| Compound | Space group | Method | λep |
|---|---|---|---|
| Hf3OZr | Cm, #8 | linear response in r2SCAN | 0.46 |
| In3SiO6 | R-3 | linear response in PBEsol | 0.55 |